DFT results

At the HISS + transition-state theory with a kT/h prefactor level, missing O atom near the interface of amorphous Al<sub>2</sub>O<sub>3</sub> with amorphous InGaZn<sub>4</sub>O<sub>7</sub> (6.7 Å into the amorphous InGaZn4O7 from interface 2, total charge 0, reaction: the O vacancy + H2 → 2 H on its cations) (remark: one path at one site in one model; the products have a lower arrangement; not checked against measurements) shows a log10(k<sub>rev</sub>/s⁻¹) with zero-point energy correction at 125 °C of -1.1 and a log10(k<sub>rev</sub>/s⁻¹) with zero-point energy correction at 400 °C of 4.9.

According to RPBE + transition-state theory with a kT/h prefactor, missing O atom near the interface of amorphous SiO<sub>2</sub> with amorphous InGaZnO<sub>4</sub> (2.2 Å into the amorphous InGaZnO4 from interface 2, total charge 0, reaction: the O vacancy + H2 → 2 H on its cations) (remark: one path at one site in one model; an end point may not be fully relaxed; the products have a lower arrangement; not checked against measurements) has a log10(k<sub>rev</sub>/s⁻¹) with zero-point energy correction at 125 °C of 0.2 and a log10(k<sub>rev</sub>/s⁻¹) with zero-point energy correction at 400 °C of 5.7.

According to r2SCAN + transition-state theory with a kT/h prefactor, V_N near the Si<sub>3</sub>N<sub>4</sub>/GaN interface on the polar faces of GaN (0.8 Å into the GaN from interface 2, the N face, (000-1), of GaN against Si3N4, total charge +1, reaction: the N vacancy + H2 → 2 H on its cations) (remark: one path at one site in one model; the H2 is bound to the site; not checked against measurements) has a log10(k<sub>rev</sub>/s⁻¹) with zero-point energy correction at 125 °C of -3.4 and a log10(k<sub>rev</sub>/s⁻¹) with zero-point energy correction at 400 °C of 3.5.

At the HISS + transition-state theory with a kT/h prefactor level, a Si dangling bond (backed by three Si, a centre of the Pb family) near the interface of Si2N2O on Si(001) (0.8 Å into the Si from interface 1, total charge 0, reaction: Si-H + HF → Si-F + H2) (remark: one path at one site in one model; an end point may not be fully relaxed; more than one step, with one saddle converged; not checked against measurements) shows a log10(k<sub>rev</sub>/s⁻¹) with zero-point energy correction at 125 °C of -4.8 and a log10(k<sub>rev</sub>/s⁻¹) with zero-point energy correction at 400 °C of 2.6.